Computed values

rev-vdW-DF2 predicts that OH adsorbed on Al-terminated θ-CuAl₂(001) (1.46 nm² cell) (remark: not checked against measurements; the surface itself rearranges) has a mean formation energy per adsorbate (10.9 per nm², against H2O(g) and H2(g)) of -1.60 eV. rev-vdW-DF2 predicts that an adlayer of (CH3)3CN on Si-terminated TaSi2(10-12) (2.04 nm² cell) (remark: not checked against measurements; the surface itself rearranges; a forced packing, past saturation; may be far too high, as forms that rebuild the surface were set aside) has a mean formation energy per adsorbate (4.9 per nm², against CH4(g), NH3(g) and H2(g)) of 3.11 eV. RPBE//rev-vdW-DF2 predicts that an adlayer of MoCp on Mo(321) (1.11 nm² cell) (remark: not checked against measurements) has a mean formation energy per adsorbate (0.9 per nm², against Mo(s), CH4(g) and H2(g)) of 5.19 eV, a mean formation energy per adsorbate (1.8 per nm², against Mo(s), CH4(g) and H2(g)) of 5.23 eV, a mean formation energy per adsorbate (2.7 per nm², against Mo(s), CH4(g) and H2(g)) of 5.34 eV, a mean formation energy per adsorbate (3.6 per nm², against Mo(s), CH4(g) and H2(g)) of 5.89 eV, a mean formation energy per adsorbate (4.5 per nm², against Mo(s), CH4(g) and H2(g)) of 6.53 eV and a mean formation energy per adsorbate (6.3 per nm², against Mo(s), CH4(g) and H2(g)) of 7.62 eV. RPBE//rev-vdW-DF2 predicts that adsorbed layer of I atoms on Si-terminated tetragonal WSi₂(112) (1.24 nm² cell) (remark: not checked against measurements; the surface itself rearranges) has a mean formation energy per adsorbate (5.6 per nm², against I2(g)) of -0.98 eV, a mean formation energy per adsorbate (6.4 per nm², against I2(g)) of -0.80 eV, a mean formation energy per adsorbate (7.2 per nm², against I2(g)) of -0.66 eV, a mean formation energy per adsorbate (8.0 per nm², against I2(g)) of -0.50 eV, a mean formation energy per adsorbate (8.8 per nm², against I2(g)) of -0.29 eV and a mean formation energy per adsorbate (9.6 per nm², against I2(g)) of -0.11 eV. optB88-vdW//rev-vdW-DF2 predicts that CH₃C adlayer on the Cu(111) surface (0.9 nm² cell) (remark: at best metastable in rev-vdW-DF2) has a mean formation energy per adsorbate (10.0 per nm², against CH4(g) and H2(g)) of 3.28 eV and a mean formation energy per adsorbate (11.1 per nm², against CH4(g) and H2(g)) of 3.57 eV. rev-vdW-DF2 predicts that an adlayer of CHC on Mo/N-terminated β-Mo2N(001) (1.08 nm² cell) (remark: not checked against measurements) has a mean formation energy per adsorbate (9.3 per nm², against CH4(g) and H2(g)) of 3.04 eV. rev-vdW-DF2 predicts that an adlayer of N(CH3)2 on Al/Sc-terminated Al3Sc(111) (1.16 nm² cell) (remark: not checked against measurements) has a mean formation energy per adsorbate (0.9 per nm², against CH4(g), NH3(g) and H2(g)) of 1.10 eV, a mean formation energy per adsorbate (1.7 per nm², against CH4(g), NH3(g) and H2(g)) of 1.07 eV, a mean formation energy per adsorbate (2.6 per nm², against CH4(g), NH3(g) and H2(g)) of 1.09 eV, a mean formation energy per adsorbate (3.4 per nm², against CH4(g), NH3(g) and H2(g)) of 1.09 eV, a mean formation energy per adsorbate (4.3 per nm², against CH4(g), NH3(g) and H2(g)) of 1.25 eV and a mean formation energy per adsorbate (5.2 per nm², against CH4(g), NH3(g) and H2(g)) of 1.32 eV. optB88-vdW//rev-vdW-DF2 gives Si-terminated C49-TiSi₂(021) (lattice parameters a < c < b) covered with atomic iodine (1.36 nm² cell) (remark: not checked against measurements; the surface itself rearranges) a mean formation energy per adsorbate (8.8 per nm², against I2(g)) of -1.07 eV.